uncovered Ir(111) substrate, recoil ejection of Ir from the surface, initial kinetic energy 12.25 eV on the highest Ir atom (Ir-Ir bonds to the surface: 9), velocity 25° from the outward normal at a random open azimuth, 0.76 nm² cell, 0 K, one trajectory; r²SCAN molecular dynamics; instantaneous restoring force experienced by Ir at time 162.77 fs: 1.93 eV/Å; instantaneous restoring force experienced by Ir at time 217.99 fs: 0.87 eV/Å; instantaneous restoring force experienced by Ir at time 305.66 fs: 0.29 eV/Å